Calculated properties

With GGA-PBEsol, we obtain for ordered In0.25Ga0.25Al0.5As0.75Sb0.25 in P1 (1 + 1 superlattice) a hole effective mass (harmonic mean over directions) of 0.117 m_0.
Calculations on Hf3Zr3AlSn in R-3 (2 + 2 superlattice) with PET-OMat-S (machine-learned potential) yield a formation energy from the elements of -0.24 eV atom⁻¹.
Calculations on Co2PdPtNi2 in P3m1 (1 + 1 superlattice) with WC yield a density of states within about 0.4 eV of the Fermi energy of 1.181 states/eV per atom, an electron spin polarization in an energy window around EF of -63.43 % and a maximum spin magnetic moment on a single atom of 1.845 μB.
Calculations on a 2D slab of WSSe (two layers, parallel, S over a hollow) with LDA (remark: doubtful) yield a VBM depth below vacuum of 4.55 eV.
Calculations on Zn3Mg3S2Se4 in P-4m2 (1 + 1 superlattice) with r²SCAN yield a CBM effective mass of 0.19 m_0.
Calculations on a 2D slab of InTe with HSE yield a computed minimum vertical band gap of 2.400 eV.
With LDA, we obtain for matlockite-type BaFI in P4/nmm (remark: doubtful) a hole effective mass (harmonic mean over directions) of 0.846 m_0.
With PBE+D3(BJ), we obtain for a 2D slab of PtSSe (two layers, turned 180°, Se over Se) (remark: doubtful) a VBM depth below vacuum of 5.85 eV.